Simulation summary

ZrO2 (space group P42/nmc), (100) surface, 5.4 Å film / vdW-DF-cx (remark: doubtful: it includes the strain energy of another functional's geometry) / surface energy 1.95 J/m² [observed: ZrO2 (tetragonal, P42/nmc): mean surface energy 0.9 J/m² (powder, nanostructure, surface enthalpy, nanocrystalline, area from XRD crystallite size, oxide melt solution calorimetry)]
NaTl-type NaIn(001) slab, 7.4 Å thick / DFT (PBE) / surface energy 0.43 J/m²